Computed values

## orthorhombic IrCoRhAl4 (#38), biaxially strained by +2% in the (001) plane, cell otherwise fixed
HSE06 results
D(E) averaged from about 0.2 eV below to about 0.2 eV above EF: 0.296 states/eV per atom
strain energy: 14.26 meV atom⁻¹
mean in-plane stress σ∥ (positive = tensile): 7.663 GPa